Simulation summary

Crystal & Case & Method & Remark & Free energy rise between the two structures that determine the ωB97M-V barrier (25 °C) [kJ mol⁻¹] \\
\hline
Si–Ge bond cleavage in SiH(GeH$_{3}$)(SiH$_{3}$)-GeH$_{3}$ (a cluster model of SiGe) by OH⁻ in aqueous solution & explicit solvation by 3 extra waters, 1 molar etchant, direct channel, not via an adduct & B3LYP-D4/C-PCM & this method missed its lab check; ωB97M-V's barriers for Ge and SiGe are far above those from measured etch rates & 79.2 \\
Si-N bond-breaking reaction between the SiON model cluster Si(OSiH$_{3}$)$_{3}$-NHSiH$_{3}$ and water in aqueous solution & pure water, 3 explicit water molecules added, via the associative pathway & B3LYP-D4/C-PCM & this method missed its lab check; ωB97M-V's Si-N barriers are far below those from measured etch rates & 89.9 \\